DFT results

Formula; Symmetry; System; Theory; Result; experimental value
PtSe; P42/mmc; Sb substituting for Se, 1 in 16; DFT (r2SCAN); "lattice constant a 3.674 Å; lattice constant c 6.493 Å; mean distance from the doped site to its 4 nearest neighbours 2.533 Å; change in volume per atom 1.238 %"; -
FeNiB; Amm2; Cu atom occupying a Ni lattice site (CuNi) (site 2 of 3), substituted fraction x = 1/8; DFT-PBE; "lattice constant a 4.231 Å; lattice constant b 7.135 Å; lattice constant c 7.122 Å; mean distance from the doped site to its 15 nearest neighbours 2.496 Å; change in volume per atom 0.547 %"; -
α-Si3N4; P31c; O substituting for N (site 4 of 4), 1 in 16; DFT-PBEsol; "lattice constant a 7.801 Å; lattice constant c 5.636 Å; mean distance from the doped site to its 3 nearest neighbours 1.804 Å; change in volume per atom 0.711 %"; -
SnCSi; P3m1; -; DFT-PBEsol; "lattice constant a 3.640 Å; lattice constant c 8.998 Å"; -
Ga3P2As; Cm; -; DFT (r2SCAN); "lattice constant a 12.95 Å; lattice constant b 3.904 Å; lattice constant c 11.05 Å"; -
Sc7InN8; P2/m; -; DFT-PBE; "lattice constant a 5.555 Å; lattice constant b 3.211 Å; lattice constant c 10.62 Å; β of the conventional cell 99.83 °"; -
NiAuCu2In2; P3m1; -; DFT-PBEsol; "lattice constant a 4.380 Å; lattice constant c 5.411 Å; density 11.31 g/cm³; mean distance to the nearest neighbour 2.618 Å; shortest distance between two atoms 2.574 Å"; -
CuRh₂S₄; I4₁/amd; -; DFT-PBEsol; "lattice constant a 6.870 Å; lattice constant c 9.729 Å"; -
TiTaGe₂; Amm2; -; DFT-PBEsol; "lattice constant a 8.399 Å; lattice constant b 3.033 Å; lattice constant c 5.063 Å; density 9.631 g/cm³; mean distance to the nearest neighbour 2.699 Å; shortest distance between two atoms 2.686 Å"; -
baddeleyite-type TiO₂; -; -; DFT-PBEsol; "lattice constant a 4.780 Å; lattice constant b 4.861 Å; lattice constant c 5.002 Å; density 4.635 g/cm³; mean distance to the nearest neighbour 1.909 Å; β of the conventional cell 100.1 °"; density 4.72 g/cm³ (akaogiite)
delafossite PdCoO₂; R3̄m; Cl atom occupying an O lattice site (ClO), substituted fraction x = 1/14; DFT-PBE; "lattice constant a 2.892 Å; lattice constant c 18.18 Å; mean distance from the doped site to its 4 nearest neighbours 2.133 Å; change in volume per atom 4.029 %"; -
alpha-TiBr₃; -; -; PBE+D3(BJ); "lattice constant a 6.297 Å; lattice constant c 18.58 Å; density 4.490 g/cm³; mean distance to the nearest neighbour 2.568 Å; mean spacing of the layers 6.194 Å"; a = 6.459 Å (BiI3 type), density 4.4 g/cm³
Sn₆C₅Ge; P3m1; P atom occupying a Sn lattice site (PSn) (site 2 of 6), substituted fraction x = 1/18; DFT (r2SCAN); "lattice constant a 3.611 Å; lattice constant c 18.52 Å; mean distance from the doped site to its nearest neighbour 1.785 Å; change in volume per atom -1.991 %"; -
TiSn₂S₆; C2/m; -; PBE+D3(BJ); "lattice constant a 12.95 Å; lattice constant b 3.572 Å; lattice constant c 8.551 Å; density 4.134 g/cm³; mean distance to the nearest neighbour 2.501 Å; β of the conventional cell 104.1 °"; -
TaWS₄; P6̄m2; Nb atom occupying a Ta lattice site (NbTa), substituted fraction x = 1/4; PBE+D3(BJ); "lattice constant a 3.227 Å; lattice constant c 12.02 Å; mean distance from the doped site to its 6 nearest neighbours 2.453 Å; change in volume per atom -0.121 %"; -
SiGe; Cm; Ga substituting for Si (site 2 of 6), 1 in 18; DFT (LDA); "lattice constant a 14.52 Å; lattice constant b 3.882 Å; lattice constant c 9.303 Å; mean distance from the doped site to its 4 nearest neighbours 2.390 Å; change in volume per atom 0.357 %"; -